With r2SCAN, we obtain for a Cd-for-Ga substitution (Cd_Ga) (site 3 of 5) in In₃Ga₅N₈ (P3m1) (1/15 substitution) a substitutional energy of 3.3 eV.
With PBE, we obtain for LiAgBa₂F₆ (Fm3̄m) an average high-frequency dielectric constant of 2.733, a n_avg (long-wavelength limit, mean over directions) of 1.653 and a birefringence (ne − no) of 0.000.
With rev-vdW-DF2, we obtain for PtPdSi2 (Pmn21) an electronic density of states near the Fermi level (within about 0.4 eV) of 0.271 states/eV per atom.
With GFN1-xTB (tight binding), we obtain for CuPt-type InAlP₂ a mean atomic volume of 24 Å³/atom.
With PBE, we obtain for gold(111) surface (Fm3̄m) (21.6 Å thick film) a surface formation energy of 0.7 J m⁻². Experiment gives Au (Fm-3m) a mean surface energy of 1.41 J/m² (near melting point).
Calculations on IrCoSi₂(001) surface (P2₁) (13.9 Å thick film) with HSEsol (remark: doubtful: the step to a band edge, which was taken from another method's bands, may not hold here) yield a calculated electronic band gap of 0.0 eV.
Calculations on YInN₂(001) surface (I4₁/amd) (4.6 Å thick film) with LDA (remark: doubtful: the k-mesh, or the interpolation on it, may be too coarse) yield an E_vac − EF of 4.1 eV.
Calculations on a freestanding sheet of PbTiBr₆ (R3) (4 layers thick) with LDA (remark: doubtful) yield a conduction band minimum below the vacuum level of 5.7 eV.
With PBEsol, we obtain for dititanium carbide(001) surface (Fd3̄m) (8.6 Å thick film) an E_vac − EF of 3.9 eV.
Calculations on TaNb₂N₃(010) surface (Amm2) (8.8 Å thick film) with MACE-MPA-0 (machine-learned potential) yield a surface formation energy of 2.5 J m⁻².
With PBEsol+U, we obtain for CuZn₂As₂O₈(001) surface (P1̄) (18.8 Å thick film) a largest atomic spin magnetic moment of 0.677 Bohr magnetons.
Calculations on titanium monoarsenide(112̄0) surface (P6₃/mmc) (5.5 Å thick film) with PW91 yield an E_vac − EF of 4.2 eV.